First-principles data

Formula	Space group	Case	Functional	E_f [eV/atom]
CrGeO3	Pmma	spins ferromagnetic	rVV10	-1.63